compound	functional	relative energy (starting structure = 0) [eV]
Si: silicon with 2 C added and 4 Si removed, in charge state −2, structure 126a18	PBEsol	-0.51